Computed values

At the mBJ level, BaMg$_{3}$Ge$_{8}$O$_{20}$ in Pm, no. 6 (remark: doubtful) shows a m$_{h}$* (harmonic average over directions) of 3.073 m0.